Computed values

PET-OMAD-S (machine-learned potential) predicts that AlInS2 in #46 (remark: doubtful: it includes the strain energy of another functional's geometry) has a total energy with respect to the I4/mcm structure of 66.07 meV per atom.